Simulation summary

a free-standing (-111) film of 6 cation layers cut from monoclinic (P21/c) ZrO2, with 2 H2O taken up on each face, doped with 2 La for Zr and 1 O vacancy per 44 Å² cell, dopants in the outermost cation layer by r²SCAN+rVV10 (remark: not checked against measurements; includes a lasting rearrangement of the host; sensitive to the arrangement of H; the k-mesh can miss a band edge) => ionization energy of the surface near the dopants 6.29 eV, E_vac − E_VBM at the far surface 6.62 eV, dopant-side electron affinity 2.08 eV, far-side electron affinity 2.42 eV, calculated band-gap energy (counting any surface states) 4.21 eV